Computed values

r²SCAN on r²SCAN+rVV10 geometries gives a C atom (bonded to 2 H, C and N; one of 2 alike) of intact adsorbed trimethyl(pyrrolidino)silane on amorphous Al₂O₃ surface at a coverage of 7.2 OH per nm² (coverage 0.90 per nm²) (remark: one small patch, and a learned potential made the glass; the surface is metastable, as it has a lower form; a bond of the surface opens) a Bader charge of C (ground state) of 0.22 e, a Bader charge of C (with the core hole, counting its charge) of -0.82 e and an adsorbate's gain of Bader electrons with the core hole (which overstates the charge transfer) of 0.09.

r²SCAN on r²SCAN+rVV10 geometries gives a C atom (in C6H18HfN3; bonded to 3 H and N; one of 6 alike) of the adsorbed product of the step Si-H* + Hf(NMe2)4 → Si-Hf(NMe2)3* + HNMe2 on 4H-SiC(0001):H (one H on every first-layer Si) (coverage 1.02 per nm²) (remark: the product may have lower forms) a Bader charge of C (ground state) of 0.38 e, a Bader charge of C (with the core hole, counting its charge) of -0.76 e and an adsorbate's gain of Bader electrons with the core hole (which overstates the charge transfer) of 0.15.

r²SCAN on r²SCAN+rVV10 geometries predicts that a C atom (in C2H6ClSi; bonded to 3 H and Si; one of 2 alike) of the adsorbed product of the step N-H* + SiMe3Cl → N-SiMe2Cl* + CH4 on (0001) face of beta-Si₃N₄ bearing 6.0 NH₂ and 6.0 NH species per square nanometre (coverage 0.67 per nm²) (remark: the product may have lower forms) has a Bader charge of C (ground state) of -0.76 e, a Bader charge of C (with the core hole, counting its charge) of -1.40 e and an adsorbate's gain of Bader electrons with the core hole (which overstates the charge transfer) of 0.11.

r²SCAN on r²SCAN+rVV10 geometries gives a C atom (bonded to F and 2 C, and to Si of the surface; one of 2 alike) of intact adsorbed hexafluorobutadiene on Si(100)-p(2×2) (clean, buckled dimers) (coverage 0.85 per nm²) a Bader charge of C (ground state) of 0.09 e, a Bader charge of C (with the core hole, counting its charge) of -0.47 e and an adsorbate's gain of Bader electrons with the core hole (which overstates the charge transfer) of 0.51.

r²SCAN on r²SCAN+rVV10 geometries predicts that a C atom (in CH3O3S; bonded to 3 H and S) of reacted MeSO3H (split into CH3O3S (on Si) and H (on O)) on dehydrated a-SiO₂ surface carrying free OH groups (1.4 per nm²) alongside strained, exposed Si atoms (coverage 0.69 per nm²) (remark: one small patch, and a learned potential made the glass; the surface is metastable, as it has a lower form; other products may be lower) has a Bader charge of C (ground state) of -0.17 e, a Bader charge of C (with the core hole, counting its charge) of -1.19 e and an adsorbate's gain of Bader electrons with the core hole (which overstates the charge transfer) of 0.07.

r²SCAN on r²SCAN+rVV10 geometries gives a C atom (bonded to 2 H, N and C) of gaseous N,N-dimethylpropylamine (NMe2Pr) (isolated molecule) a Bader charge of C (ground state) of 0.36 e and a Bader charge of C (with the core hole, counting its charge) of -0.75 e.

r²SCAN on r²SCAN+rVV10 geometries predicts that a C atom (bonded to O, and to Ru of the surface) of intact adsorbed CO on clean (110)-oriented RuAl surface (coverage 1.00 per nm²) has a Bader charge of C (ground state) of 0.89 e, a Bader charge of C (with the core hole, counting its charge) of 0.23 e and an adsorbate's gain of Bader electrons with the core hole (which overstates the charge transfer) of 1.05.

r²SCAN on r²SCAN+rVV10 geometries predicts that a C atom (in C4H10Al; bonded to 2 H, C and Al; C-C 1.54 Å, C-Al 1.99 Å) of reacted AlEt3 (split into C4H10Al (on O) and C2H5 (on Ga)) on InGaZnO₄ (amorphous, bare surface) (coverage 0.86 per nm²) (remark: one small patch, and a learned potential made the glass; other products may be lower) has a Bader charge of C (ground state) of -0.56 e, a Bader charge of C (with the core hole, counting its charge) of -1.28 e and an adsorbate's gain of Bader electrons with the core hole (which overstates the charge transfer) of 0.13.

r2SCAN predicts that a pair made of Ga incorporated on the In sublattice and C incorporated on the O sublattice (Ga_In–C_O) in bixbyite diindium trioxide [Ia3̄, cubic] (charge +2, on the In site with 6 O at 2.13 to 2.23 Å, atom: C with 2 O at 1.28 Å and 1 Ga at 1.90 Å, part of the defect) has a Bader charge of C (ground state) of 1.27 e.

r²SCAN on r²SCAN+rVV10 geometries gives a C atom (bonded to 3 H and C) of intact adsorbed EtOH on bare InP(110) (coverage 0.68 per nm²) a Bader charge of C (ground state) of 0.03 e, a Bader charge of C (with the core hole, counting its charge) of -1.12 e and an adsorbate's gain of Bader electrons with the core hole (which overstates the charge transfer) of 0.11.

r²SCAN on r²SCAN+rVV10 geometries predicts that a C atom (in CH3S; bonded to 3 H and S; one of 2 alike) of reacted Me2S2 (split into 2 × CH3S (on Cu)) on Cu(111) (clean surface) (coverage 1.14 per nm²) (remark: other products may be lower) has a Bader charge of C (ground state) of -0.16 e, a Bader charge of C (with the core hole, counting its charge) of -1.12 e and an adsorbate's gain of Bader electrons with the core hole (which overstates the charge transfer) of 0.64.

r²SCAN on r²SCAN+rVV10 geometries predicts that a C atom (bonded to O and N) of gaseous isocyanic acid (HNCO) (isolated molecule) has a Bader charge of C (ground state) of 1.97 e and a Bader charge of C (with the core hole, counting its charge) of 0.58 e.